Simulation summary

According to DFT (PBE), a freestanding sheet of ordered GaSe0.75S0.25 has an enthalpy of mixing from the two-dimensional end members GaSe and GaS of the same structure type of 4.366 meV atom⁻¹.
According to DFT (PBEsol), a freestanding sheet of Ga3Se2S (remark: doubtful: it includes the strain energy of another functional's geometry) has an enthalpy of mixing from the two-dimensional end members GaSe and GaS of the same structure type of 1.602 meV atom⁻¹.